Calculated properties

Within r²SCAN+rVV10 with HSE06 band edges, a P_Se center in In3AsSe3 in No. 8 (site 2a at 0.68 0 0.53) (remark: further charges may be stable) is found to have a (0/−1) acceptor level above the valence band of 0.47 eV and a (0/−1) acceptor level below the conduction band of 0.44 eV.
Within r²SCAN with HSE06 band edges, a Vac_Zn center in Zn4V2O9 in No. 4 (site 2a at 0.26 0.38 0.74) (remark: further charges may be stable) is found to have a (+2/0) transition level above the valence band of 0.73 eV, a (+2/0) transition level below the conduction band of 3.26 eV, a (0/−2) transition level above the valence band of 1.07 eV and a (0/−2) transition level below the conduction band of 2.92 eV.
Within r²SCAN with HSE06 band edges, a H_i center in A-type Dy2O3 (remark: 4f levels left out) is found to have a (+1/−1) transition level above the valence band of 3.35 eV and a (+1/−1) transition level below the conduction band of 2.40 eV.
A S_i center in HgCd2S3 in No. 9 was studied in hybrid DFT (HSE06), where its (+2/+1) double donor level above the valence band equals 0.45 eV, its (+2/+1) double donor level below the conduction band equals 1.07 eV, its (+1/0) donor level above the valence band equals 0.59 eV and its (+1/0) donor level below the conduction band equals 0.93 eV.
Within DD-RSH-CAM, a Nb_Si center in CdSiAsP in No. 24 is found to have a (+1/0) donor level above the valence band of 0.61 eV, a (+1/0) donor level below the conduction band of 1.23 eV, a (0/−1) acceptor level above the valence band of 1.42 eV and a (0/−1) acceptor level below the conduction band of 0.42 eV.
Fe on Sn's site in ZnSn2O5 in Cmcm was studied in hybrid DFT (HSE06) (remark: further charges may be stable), where its (+1/0) donor level above the valence band equals 0.13 eV, its (+1/0) donor level below the conduction band equals 2.61 eV, its (0/−1) acceptor level above the valence band equals 0.90 eV and its (0/−1) acceptor level below the conduction band equals 1.84 eV.
A P_Si center in β-Ca2SiO4 in No. 14 was studied in r²SCAN with HSE06 band edges (remark: further charges may be stable), where its (+1/−1) transition level above the valence band equals 5.00 eV and its (+1/−1) transition level below the conduction band equals 1.65 eV.
An As_Nb center in ferroelectric LiNbO3 was studied in r²SCAN with HSE06 band edges, where its (+4/+1) transition level above the valence band equals 1.14 eV, its (+4/+1) transition level below the conduction band equals 3.90 eV, its (+1/0) donor level above the valence band equals 1.22 eV, its (+1/0) donor level below the conduction band equals 3.82 eV, its (0/−2) transition level above the valence band equals 3.70 eV and its (0/−2) transition level below the conduction band equals 1.33 eV.